{"compound": "rhombohedral Ti8C5", "space_group": "R-3m, No. 166", "method": "DFT-r2SCAN", "mean density of states in a window of roughly ±0.4 eV centred on E_F [states/eV per atom]": 0.469}
{"compound": "antiperovskite Sr3SnO", "method": "DFT-PBE", "frequency of the lowest Γ-point optical mode (negative values denote imaginary frequencies) [cm⁻¹]": 76.41}
{"compound": "B2PN", "space_group": "P-4m2", "system": "-1.6% biaxial strain in the (001) plane", "method": "DFT-HSE06", "calculated E_gap [eV]": 1.4}
{"compound": "tetragonal LuPb2AsS6", "space_group": "P4/mmm, No. 123", "method": "DFT-PBEsol", "calculated E_gap [eV]": 0.0}
{"compound": "Sb4SeS", "space_group": "P-3m1", "method": "MACE-MPA-0 (machine-learned potential)", "remark": "doubtful: it includes the strain energy of another functional's geometry", "E_form [eV/atom]": -0.1}
{"compound": "monoclinic HfGeSi4N8", "space_group": "Pm, No. 6", "system": "[010] axis strained uniaxially by +2.25%", "method": "DFT-PBEsol", "average volume per atom [Å3/atom]": 12}
{"compound": "ZrTiGe2Si2", "space_group": "P2", "system": "-1% biaxial strain in the (001) plane", "method": "MACE-MPA-0 (machine-learned potential)", "energy difference ΔE with respect to the unstrained lattice [meV/atom]": 2.579, "mean biaxial stress (tension positive) [GPa]": -2.632}
{"compound": "HfSi5C4Ge2", "space_group": "Pmm2", "system": "-1.6% biaxial strain in the (100) plane", "method": "DFT-PBE", "longest Ge–neighbour distance in the first coordination sphere [Å]": 2.385, "strain along the (100) plane normal [%]": 1.181}
{"compound": "orthorhombic VPtNi", "space_group": "Pmmm, No. 47", "method": "MACE-MPA-0 (machine-learned potential)", "remark": "without LO-TO splitting", "ω_max(Γ) [cm⁻¹]": 241}
{"compound": "rhombohedral ordered Ge0.2Si0.8C", "space_group": "R3m, No. 160", "method": "DFT-r2SCAN", "hole effective mass (harmonic mean over directions) [m_e]": 0.505}
{"compound": "monoclinic In10P8SbAs", "space_group": "Pm, No. 6", "method": "PET-MAD-S 1.6+D3(BJ) (machine-learned potential)", "Hill-averaged shear modulus G_H [GPa]": 27.69, "aggregate Young's modulus Y (VRH) [GPa]": 72.45, "ν_VRH": 0.308, "Vickers hardness predicted by an empirical model [GPa]": 4.181, "longitudinal wave velocity of the polycrystalline aggregate [km/s]": 4.468, "transverse sound velocity v_t of the polycrystalline aggregate [km/s]": 2.352}
{"compound": "tetragonal RbCd2AsTe", "space_group": "I-4m2, No. 119", "method": "PET-OMAD-S (machine-learned potential)", "E_form [eV/atom]": -0.3}
{"compound": "tetragonal Si2CGe", "space_group": "P-4m2, No. 115", "method": "DFT-PBEsol", "average volume per atom [Å3/atom]": 15}
{"compound": "hexagonal GaNbC2", "space_group": "P6_3mc, No. 186", "system": "(11-20) biaxial strain, ε = +1.5%", "method": "HSE06@PBE", "calculated E_gap [eV]": 1.0}
{"compound": "SnSiO4", "space_group": "C2", "system": "+1.2% biaxial strain in the (010) plane", "method": "DFT-PBE", "remark": "doubtful", "hole effective mass (harmonic mean over directions) [m_e]": 1.960}
{"compound": "LaTaO4", "space_group": "P2/c", "method": "PBE0", "calculated E_gap [eV]": 6.3}
{"compound": "FePdNiPt", "space_group": "P4/mmm", "method": "DFT-PBEsol", "unit-cell edge length a [Å]": 3.775, "lattice parameter c [Å]": 7.324, "calculated density [g/cm^3]": 13.24, "avg. NN distance r_NN [Å]": 2.573, "shortest bond length from Ni to its first coordination sphere [Å]": 2.539, "longest Ni–neighbour distance in the first coordination sphere [Å]": 2.669}
{"compound": "hexagonal NbWMo2Se8", "space_group": "P-6m2, No. 187", "method": "rev-vdW-DF2", "calculated E_gap [eV]": 0.0}
{"compound": "AuCu3-type ThSn3", "space_group": "Pm-3m, No. 221", "system": "(001) biaxial strain, ε = -2%", "method": "rSCAN", "calculated E_gap [eV]": 0.0, "experiment": "unstrained ThSn3 (L1_2, Pm-3m): band gap 0 eV (a metal, no gap)"}
{"compound": "cubic Mn3Ge", "space_group": "Pm-3m, No. 221", "system": "in the Ni3Ge lattice", "method": "DFT-PBE", "avg. NN distance r_NN [Å]": 2.530, "mean Mn-site bond distance (CN = 12) [Å]": 2.530}
{"compound": "cubic perovskite PbMoO3", "space_group": "Pm-3m, No. 221", "method": "r2SCAN+rVV10", "mean density of states in a window of roughly ±0.2 eV centred on E_F [states/eV per atom]": 0.400}
{"compound": "eta-diiron carbide", "system": "(100) biaxial strain, ε = +3%", "method": "WC", "total magnetic moment per atom [μ_B/atom]": 1.1, "experiment": "unstrained Fe2C (ε): saturation moment per atom 1.15 μB"}
{"compound": "MnFePt2", "space_group": "P4/mmm", "method": "MACE-MPA-0 (machine-learned potential)", "remark": "not the ground state", "average volume per atom [Å3/atom]": 14}
{"compound": "monoclinic Y2SiGeO7", "space_group": "Cm, No. 8", "system": "[010] axis strained uniaxially by -3%", "method": "MACE-MPA-0 (machine-learned potential)", "energy difference ΔE with respect to the unstrained lattice [meV/atom]": 3.350, "uniaxial stress (+ tensile, − compressive) [GPa]": -2.535}
{"compound": "hexagonal silicon(IV) oxide (SiO2)", "space_group": "P6_222, No. 180", "system": "(0001) biaxial strain, ε = -1%", "method": "DFT-PBEsol", "remark": "doubtful", "hole effective mass (harmonic mean over directions) [m_e]": 2.357}
{"compound": "tetragonal sodium lanthanum titanate (NaLaTi2O6)", "space_group": "P4/mmm, No. 123", "system": "[110] axis strained uniaxially by +0.8%", "method": "DFT-PBEsol", "energy difference ΔE with respect to the unstrained lattice [meV/atom]": 0.524, "uniaxial stress (+ tensile, − compressive) [GPa]": 2.033}
{"compound": "LaGa2", "space_group": "P6/mmm", "method": "PET-OMat-S (machine-learned potential)", "remark": "without LO-TO splitting", "ω_max(Γ) [cm⁻¹]": 233}
{"compound": "trigonal CsRbHfF6", "space_group": "P3m1, No. 156", "method": "PBE0", "calculated minimum direct energy gap [eV]": 10.31}
{"compound": "tetragonal LiCdH2", "space_group": "P4/mmm, No. 123", "system": "P = 2.5 GPa", "method": "DFT (LDA)", "average volume per atom [Å3/atom]": 10}
{"compound": "monoclinic Ag2In2Bi", "space_group": "Cm, No. 8", "method": "DFT-PBEsol", "mean Bi-site bond distance (CN = 11) [Å]": 3.196}
{"compound": "orthorhombic Mn2Pt3Si2", "space_group": "Pbam, No. 55", "method": "DFT-PBE", "max. atomic spin moment m_s [μ_B]": 3.790}
{"compound": "Ge5SiN8", "space_group": "I-4", "system": "-2.4% biaxial strain in the (001) plane", "method": "DFT-PBEsol", "remark": "doubtful", "hole effective mass (harmonic mean over directions) [m_e]": 1.520}